Computed values

clean molybdenum (110) surface, reaction [C4H9O3P]H* + Mo(NtBu)2(NMe2)2 → [C4H9O3P]Mo(NtBu)2(NMe2)* + HNMe2 (Mo(NtBu)2(NMe2)2 = bis(tert-butylimido)bis(dimethylamido)molybdenum) at a full inhibitor layer of butylphosphonic acid (bound by BuPO3H2 → PC4H10O3* + ½ H2; 5.9 per nm²), less one molecule per cell,, at a gas pressure of 10 Pa, in a 1.54 nm² simulation cell
functional: transition-state theory on optB88-vdW//r2SCAN+rVV10
remark: not checked against measurements; from a constrained structure, not a true saddle; the final products' energy is unknown; the reference layer relaxed to a lower form; with estimated vibrations
log10 of the net rate per site in s⁻¹, ignoring competing reactions (150 °C): -49.8
log10 of the net rate per site in s⁻¹, ignoring competing reactions (250 °C): -41.5
log10 of the net rate per site in s⁻¹, ignoring competing reactions (350 °C): -35.9

non-crystalline In–Ga–Zn oxide with [In]:[Ga]:[Zn] = 5:1:6, In atom (with a share of the trapped electrons; neighbours O at 2.10, 2.12 and 2.15 Å; nearest metal Zn at 2.91 Å; 3.0 Å from the defect) at interstitial H (charge -1; as a hydroxyl; nearest metals In at 2.5 Å, In at 2.6 Å, Zn at 2.6 Å, Zn at 2.7 Å and In at 2.9 Å)
functional: r2SCAN ΔSCF
remark: not checked against measurements; a learned potential made the glass; it may ionize in a larger cell; metals trap two of the electrons, and in HSE06 such forms are almost never as stable as charge +1; includes a lasting rearrangement of the glass; without the cell's charged background, about 0.2 eV higher per unit of positive charge
core-level In 3d binding-energy shift (relative to its element's mean in the defect-free film): -0.33 eV

decomposition of adsorbed SiH2F to adsorbed SiHF and adsorbed H on the silicon-terminated (10-11) face of hexagonal MoSi2
functional: harmonic transition-state theory on optB88-vdW//rev-vdW-DF2
remark: the same calculation in rev-vdW-DF2 missed its lab check on barriers
log10 of the backward rate constant in s⁻¹ (300 °C, per site at unit coverages): 7.0

V_N near the interface of SiO2 and Si3N4, with SiO2 on top, 3-coordinated site (all Si) in amorphous Si3N4, 3.1 Å away from interface 1
functional: r²SCAN
remark: one site in one model; the glass itself may hold the carrier; not converged with the cell's size; the same calculation in HSE06 missed its lab check
transition level above valence band of amorphous Si3N4 (-1/-3): 2.73 eV
transition level above valence band of amorphous Si3N4 (-3/-4): 3.42 eV